Simulation summary

1. alpha-gallium arsenate [P3$_{1}$21, No. 152]: DFT-PBE mass density 3.95 g/cc, decomposition energy (negative if stable) -82 meV/atom, cohesive energy E$_{c}$ 4.49 eV per atom; vs experiment: density 4.2 g/cm³ (hexagonal)